Simulation summary

formula & space group & system & theory & remark & result & lab value \\
\hline
bcc Cr & - & - & AM05 & - & bulk modulus 296 GPa & bulk modulus 160.1 GPa (293 K) \\
BaSrSi$_{4}$ & P2/m & +0.75% biaxial strain in the (010) plane & GGA-PBEsol & - & calculated band gap 0.00 eV & - \\
ZrMoN$_{2}$ & P$\bar{3}$m1 & -1.5% biaxial strain in the (0001) plane & GGA-PBE & - & density of states within about 0.2 eV of the Fermi level 0.290 states/eV per atom; energy relative to the unstrained cell 8.592 meV/atom; mean in-plane stress, positive in tension -8.459 GPa & - \\
CdZnS$_{2}$ & P$\bar{4}$m2 & - & Stillinger-Weber (force field) & - & volume 22.2 Å³/atom & - \\
WTiSSe$_{3}$ & P3m1 & -1.5% biaxial strain in the (0001) plane & GFN1-xTB (tight binding) & - & volume 17.8 Å³/atom & - \\
Ge$_{2}$SiN$_{4}$ & R3m & - & GGA-PBE & - & mean electron mass 0.38 m_e & - \\
C11b TaNi$_{2}$ & - & at 5 GPa & GGA-PBEsol & doubtful: differences from other cells or methods may come from unequal k-meshes, smearings or other settings & lowest optical phonon at the zone centre (negative if imaginary) 182.9 cm⁻¹ & - \\
Ge5SSe2Te2 & P1 & - & WC & doubtful: it includes the strain energy of another functional's geometry & energy relative to the Cm order with 0% unlike pairs -0.347 meV/atom & - \\
RuPdGe & P4/nmm & +3% biaxial strain in the (001) plane & GGA-PBE & - & volume 16.0 Å³/atom & - \\
Cd$_{2}$SeTe & P3m1 & +1.6% biaxial strain in the (0001) plane & GGA-PBEsol & - & volume 31.4 Å³/atom & - \\
Hg2SSe & P3m1 & - & LDA & - & volume 26.6 Å³/atom & - \\
InGaSTe & Fmmm & - & GGA-PBEsol & - & energy of formation -0.25 eV/atom & - \\
wolframite-type MgWO$_{4}$ & P2/c & +0.8% biaxial strain in the (100) plane & GGA-PBEsol & doubtful & hole mass (harmonic mean over directions) 4.252 m_e & - \\
SnGe$_{2}$Si & Cm & Cm order with 62% unlike pairs & PET-MAD-S 1.6 (machine-learned potential) & - & volume 25.0 Å³/atom & - \\
CdZnSn4O10 & Amm2 & +2% biaxial strain in the (010) plane & r²SCAN & - & calculated smallest direct gap 1.485 eV & - \\
AgCrSiO4 & Pnma & - & PBE+U & - & net moment 0.43 μB/atom & - \\